Simulation summary

| Compound | Space group | Case | Theory | Remark | Result |
|---|---|---|---|---|---|
| Pd3Pb2Te2 | #59 | r²SCAN geometry, a < c < b setting | HSE06 + Boltzmann transport with a constant mean free path | the same calculation in r2SCAN missed its lab check | apparent Hall density at T = 295 K based on the magnitude of the average R_H 1.46 ×10²² cm⁻³; Hall mobility per nm of mean free path at 295 K 1.21 cm2/V·s |
| CrB-type ZrSi | - | (111) surface orientation, [1-10] transport direction, no grain boundaries, purely diffuse surface scattering | r²SCAN + a Boltzmann size-effect model | not checked against measurements; its bulk resistivity comes from a calculation that missed its lab check | thin-film resistivity at 295 K and 5 nm thickness 33.3 μΩ·cm; thin-film resistivity at 295 K and 10 nm thickness 24.2 μΩ·cm; thin-film resistivity at 295 K and 20 nm thickness 19.2 μΩ·cm |
| single Au atom on freestanding pristine monolayer 1T-HfSe2 | - | - | HSE06+rVV10 on r²SCAN+rVV10 geometries | the same calculation in r2SCAN+rVV10 missed its lab check; may not be converged | binding energy at the most stable site, relative to the free atom (positive = bound) 1.26 eV; ΔE_TS for atom permeation, referenced to the gas-phase atom 0.47 eV |
| wurtzite AlN | P63mc | C on N's site, charge +1, spin 1, about C1 symmetry, nucleus: Al with 3 N at 1.84 to 1.87 Å and 1 C at 2.06 Å, 2.06 Å from the atom with the most spin | HSE06 hybrid DFT | the isotropic part lacks core polarization | ²⁷Al principal hyperfine constant A_ii (smallest in magnitude) 7.08 MHz; principal ²⁷Al hyperfine coupling of second-largest magnitude -14.6 MHz; largest-magnitude principal component of A(²⁷Al) -15.0 MHz |
| Sr3Al2Si2 | #71 | r2SCAN-relaxed structure, a < b < c | LAK + Boltzmann transport with a constant mean free path | not checked against measurements | orbital magnetoresistance with the field perpendicular to the current (three-axis average, field × mean free path = 100 T nm) 0.55 %; orbital magnetoresistance with the field perpendicular to the current (three-axis average, field × mean free path = 1000 T nm) 30 %; orbital LMR at B × MFP = 100 T nm (mean of three axes) 0.20 %; orbital LMR at B × MFP = 1000 T nm (mean of three axes) 8.2 % |
| Cs | #229 | r2SCAN-relaxed structure | r²SCAN + Boltzmann transport with a constant relaxation time | this method missed its lab check on Hall coefficients for a constant mean free path | ordinary low-field Hall coefficient R_H at 295 K (negative for electrons) -7.41 ×10⁻¹⁰ m³/C |
| amorphous Si3N4 with 4.3 NH2 and 4.3 NH per 100 Å² of surface | - | HfCl4 adsorbed on a full inhibitor layer of pivalic acid (bound by tBuCOOH + NH2* → C5H9O2* + NH3; 3.4 per nm²), less one molecule per cell,, simulation cell cross-section 1.16 nm² | optB88-vdW//r²SCAN+rVV10 | not checked against measurements; one patch of a glass that a learned potential made; the slab has a lower form | adsorption energy of the intact molecule, negative when bound -1.34 eV |
| doubly H-occupied O vacancy in amorphous indium zinc oxide (In/Zn = 1/5) | - | site-averaged value | DD-PBE0 + transition-state theory with r²SCAN prefactors | a learned potential made the glass; not checked against measurements; in r2SCAN it would probably ionise first at some sites | log10 of the hop rate (s⁻¹) for the lowest-barrier H jump between metal atoms, charge state 0, 100 °C 1.7; log10 of the hop rate (s⁻¹) for the lowest-barrier H jump between metal atoms, charge state 0, 250 °C 5.2; log10 of the hop rate (s⁻¹) for the lowest-barrier H jump between metal atoms, charge state 0, 400 °C 7.1 |
| an isolated pair of neutral Be and Ne atoms | - | lowest electronic state found | scalar-relativistic r²SCAN | - | E_HOMO at R = 1.2 Å -4.45 eV; E_HOMO at R = 1.3 Å -4.48 eV; E_HOMO at R = 1.4 Å -4.54 eV; E_HOMO at R = 1.5 Å -4.62 eV; E_HOMO at R = 1.6 Å -4.72 eV; E_HOMO at R = 1.8 Å -4.93 eV |
| graphite(0001) surface | - | one impact of a neutral 42 eV Ar atom, incident along the normal, aimed at a point 0.1 Å from the middle of the widest gap between the top atoms, on a line that passes 1.32 Å from C at the top and 1.36 Å from C at the top, slab at 0 K, at the moment of the greatest force on the projectile | RPBE on r²SCAN geometries | not checked against measurements; one trajectory, not a mean | E_pot − E_pot(slab at rest, projectile at ∞) 21.27 eV |
| reaction MoH2Cp2* → MoH2(cyclo[CCHCHCHCH])(Cp)* + H* on Si-terminated tetragonal MoSi2(112) precovered with 15.7 Si per nm² | - | cell cross-section 1.65 nm^2 | harmonic transition-state theory on RPBE//rev-vdW-DF2 | the barrier may be far too high, as the path may not begin at the reactant's lowest pose; the surface itself rearranges; the layer rearranges into a lower form than its reference; the search may have missed a lower arrangement of the layer; the layer is metastable; may be too fast, as any rise to the separated fragments isn't counted | common logarithm of the reaction probability per molecule striking the surface from the gas at 300 °C -18.1 |
| single Ir adatom at an A-type step on Ir(111) with 50% Cu in the edge row, at every other site | - | - | GGA-PBEsol | the same calculation in r2SCAN+rVV10 missed its lab check on barriers; the added element's arrangement is assumed | E_a for hopping on the upper terrace 0.594 eV; diffusion barrier for hopping along the lower step edge 1.456 eV; descent saddle-point energy for the hop mechanism, relative to the upper-edge adsorption site 1.252 eV; ΔE_ES for the hopping mechanism, E_TS(descent) − E_TS(terrace) 0.540 eV; push-out barrier for step descent, from the upper edge 0.371 eV; E_ES (exchange), descent saddle relative to terrace saddle -0.341 eV |
| bare Ru(0001) | - | reaction HfCp2Cl2 → C10H9Cl2Hf* + H* (by C-H scission; HfCp2Cl2 = dichlorobis(cyclopentadienyl)hafnium) at a full inhibitor layer of bis(dimethylamino)dimethylsilane (bound by SiMe2(NMe2)2 → SiC6H17N2* + ½ H2; 1.9 per nm²), 1.57 nm² cell, gas at 10 Pa | transition-state theory on r²SCAN+rVV10 | not checked against measurements; an unconfirmed saddle; assumes that the H is carried off; the inhibitors move aside, over an unknown barrier; with estimated vibrations | log10 of net reaction events per site per second at 150 °C, disregarding competing reactions -9.1; log10 of net reaction events per site per second at 250 °C, disregarding competing reactions -7.7; log10 of net reaction events per site per second at 350 °C, disregarding competing reactions -6.7 |
| reaction AlH3(N(CH3)3)* → AlH2(N(CH3)3)* + H* on Al/Ni-terminated NiAl(110) precovered with 4.3 CO per nm² | - | cell cross-section 0.94 nm^2 | RPBE//rev-vdW-DF2 | - | forward activation barrier from the adsorbed reactant 0.12 eV; apparent activation barrier, referenced to the gas-phase reactant -0.71 eV; ΔE_TS relative to the clean surface (gas-phase reference for both) 0.24 eV |
| CaIr2B2 | #70 | r2SCAN-relaxed structure, a < b < c | r²SCAN+SOC | - | ρ₀λ product along a (constant mean free path approximation) 50.7 ×10⁻¹⁶ Ω m²; (ρ₀λ)_b, constant mean free path 27.1 ×10⁻¹⁶ Ω m²; ρλ along the c axis at constant λ 67.7 ×10⁻¹⁶ Ω m²; constant-mean-free-path ρλ (harmonic mean over the three principal axes) 42.0 ×10⁻¹⁶ Ω m² |
| Sr-site-substituted SrTiO3 in the perovskite structure (4 Ba per 8 f.u.) | - | one quasi-random cell, (001) film at +3% biaxial strain, space group Ama2, pseudocubic axes a ≤ b, single domain at 0 K and fixed strain | GGA-PBEsol | the same calculation in r2SCAN+rVV10 missed its lab check; for one orientation of the dopants; the cell is polar, so this may be a frozen ferroelectric's response; omits the quantum motion that keeps real SrTiO3 non-polar | lowest principal static k-value 24.7; second-largest eigenvalue of the total (electronic + ionic) dielectric tensor 49.9; largest principal static dielectric constant 69.5 |